Formula & Theory & Remark & Result \\
\hline
monolayer MoTe2 on Mo(100) & r2SCAN+rVV10 & the sheet didn't stay whole & work per unit area to rigidly separate the interface 2.432 J m⁻²; interfacial spacing 2.167 Å; contact work function 3.933 eV; vacuum-level shift ΔE_vac upon sheet adsorption 0.595 eV \\
InSe on WSe2 & HSE06 with r2SCAN's spin-orbit shift & - & theoretical band gap Eg of WSe2 1.720 eV; theoretical band gap Eg of InSe 2.388 eV \\
Nb5Si3 on Ge(111) & r²SCAN & - & γ_int 1.18 J m⁻² \\
cubic SrZrO3(100)/AlP(110) stack & r2SCAN+rVV10 & - & work of separation 1.24 J m⁻²; shortest film–substrate distance 1.74 Å; interface dipole -1.91 eV \\
Zr3Cu4Si2/BAs(001) contact & r²SCAN & - & γ_int 0.91 J m⁻² \\
P63/mmc MoTe2(0001) on Fm-3m Li2O(111) & r2SCAN+rVV10 with HSE06 band edges & - & valence band offset (MoTe2 relative to Li2O) 0.26 eV; conduction band offset (MoTe2 relative to Li2O) -5.20 eV \\
Sn(100) on top of zinc blende-structured SiC(110) & r2SCAN+rVV10 with HSE06 band edges & - & electron barrier height 0.49 eV \\
CeO2(111) grown on BaHI(001) & r2SCAN+rVV10 with HSE06 band edges & - & valence band offset (CeO2 relative to BaHI) -1.37 eV; conduction band offset (CeO2 relative to BaHI) -1.39 eV \\
CuPd(110) on top of RuO2(100) & r2SCAN+rVV10 & - & work of separation 1.68 J m⁻²; Wad (capped at 2γ_metal) 1.68 J m⁻²; wetting angle θ 98 degrees; interfacial separation 1.54 Å \\
Nb/GaSb(001) contact & r²SCAN & - & γ_int 0.53 J m⁻² \\
YP(100)/hexagonal BN(0001) stack & r2SCAN+rVV10 & this method failed a lab check: work of separation & work of separation 0.34 J m⁻² \\
Si0.65625Ge0.34375/Si0.84375Ge0.15625 on Si(001) & HSE06 with spin–orbit coupling & - & conduction band offset (Si0.84375Ge0.15625 relative to Si0.65625Ge0.34375) -0.070 eV; valence band offset (Si0.65625Ge0.34375 relative to Si0.84375Ge0.15625) 0.196 eV; theoretical band gap Eg of Si0.65625Ge0.34375 0.875 eV; theoretical band gap Eg of Si0.84375Ge0.15625 1.001 eV \\
Sn(100) contact to ML Sb2Te3 & r2SCAN+rVV10 & - & work per unit area to rigidly separate the interface 0.440 J m⁻²; interfacial spacing 3.178 Å; contact work function 4.212 eV; vacuum-level shift ΔE_vac upon sheet adsorption 0.155 eV \\
NiSi2(111)/Bi2O2Te(101) stack & r2SCAN+rVV10 & this method failed a lab check: work of separation & work of separation 1.07 J m⁻² \\
Ti2O3(0001)/InSe(0001) [P63/mmc] stack & r2SCAN+rVV10 & - & shortest film–substrate distance 2.56 Å; interface dipole 0.21 eV \\
AlAs(111)A grown on BaS3(101) & r2SCAN+rVV10 with HSE06 band edges & - & valence band offset (AlAs relative to BaS3) -0.29 eV; conduction band offset (AlAs relative to BaS3) -0.76 eV \\
ScNi2(100)/monoclinic ZrO2(11-1) Schottky contact & r2SCAN+rVV10 with HSE06 band edges & this method failed a lab check: a barrier's change between two metals on one substrate & electron barrier height 1.16 eV; hole barrier height 4.04 eV \\
LaZn/6H-SiC(000-1) contact & r2SCAN with HSE06 band edges & this method failed its lab check & electron barrier height 1.87 eV; hole barrier height 1.04 eV \\
Er(0001)/PrAlO3(0001) stack & r2SCAN+rVV10 & this method failed a lab check: work of separation & work of separation 1.90 J m⁻² \\
Co(0001) on top of La-terminated La2SiO5(010) & r2SCAN+rVV10 with HSE06 band edges & - & electron barrier height 2.32 eV \\
hexagonal C(0001)/cubic CdSe(110) stack & r2SCAN+rVV10 & this method failed a lab check: work of separation & work of separation 0.22 J m⁻² \\
Cu3Au(111) on top of polar orthorhombic hafnia-structured HfO2(110) & r2SCAN+rVV10 & this method failed a lab check: a work of adhesion's change between two substrates & work of separation 1.29 J m⁻²; Wad (capped at 2γ_metal) 1.29 J m⁻²; wetting angle θ 102 degrees \\
Im-3m Cr(100) on R-3m PdCoO2(01-12) & r2SCAN+rVV10 & - & work of separation 3.15 J m⁻²; shortest film–substrate distance 2.02 Å; contact potential across the interface -1.24 eV \\
TaN(100) contact to ML HfSe2 & r2SCAN+rVV10 with HSE06 band edges & this method failed a lab check: a barrier's change between two contacts, against spectra & electron barrier height 0.18 eV; hole barrier height 0.956 eV \\
a-Nd0.7Al0.3O1.09N0.27/InGaSb2 & r2SCAN with hybrid band edges & a learned potential made the glass; this method failed its lab check; 4f levels left out & electron injection barrier 2.361 eV; hole injection barrier 1.483 eV \\
crystalline Rh3Cd on amorphous HfO2 with 4.5 O/nm² between them & r2SCAN with HSE06 band edges & a learned potential made the glass; doubtful & hole barrier height 2.382 eV \\
Nb2O5(100)/AlF3(0001) stack & r2SCAN+rVV10 & - & work of separation 1.37 J m⁻²; shortest film–substrate distance 1.76 Å; interface dipole -1.85 eV \\
Cu2HgGeS4(110)/HfPdSn(110) stack & r2SCAN+rVV10 & - & work of separation 2.25 J m⁻²; shortest film–substrate distance 2.40 Å; interface dipole 1.13 eV \\
NiBi2/InAlAs2(110) contact & r²SCAN & - & γ_int 0.49 J m⁻² \\
amorphous Hf0.6Ti0.4O1.45N0.36 on GaN & r2SCAN with hybrid band edges & a learned potential made the glass; this method failed a lab check: barrier for electrons & electron injection barrier 0.704 eV \\
Mo(110) on top of tetragonal zirconia-structured HfO2(101) & r2SCAN+rVV10 with HSE06 band edges & - & electron barrier height 2.03 eV \\
Cu3TaTe4(110)/RbTmO2(0001) stack & r2SCAN+rVV10 & - & work of separation 0.29 J m⁻²; shortest film–substrate distance 3.29 Å; interface dipole 2.04 eV \\